Relaxed structures from a DFT study of Y on Ga's site in Ga3AlAs4 (P-43m)

They can include metastable forms and reference structures, such as a clean host or a free molecule. Learned potentials proposed many of the starting structures, and made any amorphous part.

A periodic cell (Al6As24Ga17Y, charge +1, net moment 1 μB), relaxed in DD-RSH-CAM with forces of up to 0.20 eV/Å left:
48
Lattice="-5.6712 -5.6712 5.6712 -5.6712 5.6712 5.6712 -5.6712 0 -11.3425" pbc="T T T"
As -7.162 1.3 -7.047
Ga -8.49 -2.866 -5.718
Al -5.692 -0.043 -5.67
Ga -8.539 2.802 -5.695
As -9.863 -4.387 -4.383
As -7.079 -1.472 -4.256
As -9.958 1.404 -4.27
As -4.266 1.376 -4.268
Ga -2.83 -0.027 -2.851
Ga -8.415 0.078 -2.911
Ga -11.342 2.842 -2.858
Ga -5.666 -2.831 -2.794
Y -11.147 -2.697 -2.688
As -12.751 1.401 -1.473
As -4.245 -1.417 -1.412
As -7.036 1.454 -1.421
As -9.935 4.254 -1.436
As -9.598 -1.078 -1.087
Al -5.656 -0.004 -0.018
Ga -8.511 2.844 -0.032
Ga -8.433 -2.912 0.064
Al -11.396 0.09 0.072
As -12.743 -1.47 1.378
As -7.056 -1.391 1.434
As -4.241 1.395 1.386
As -9.911 1.463 1.441
As -7.085 4.253 1.385
Ga -5.682 -2.866 2.838
Ga -11.297 -2.826 2.805
Ga -14.161 -0.055 2.796
Ga -2.87 -0.057 2.813
Ga -8.503 0.011 2.833
Ga -5.664 2.821 2.771
As -7.093 -4.282 4.238
As -9.927 -1.408 4.23
As -12.759 1.381 4.229
As -7.076 1.445 4.215
As -4.256 4.215 4.198
As -4.284 -1.45 4.252
Ga -8.518 -2.852 5.625
Al -5.695 0.013 5.62
Al -5.684 5.608 5.605
Al -11.342 -0.013 5.654
Ga -8.502 2.821 5.664
As -7.145 -1.366 6.986
As -9.951 1.422 7.063
As -7.087 4.243 7.067
Ga -8.538 -0.002 8.461
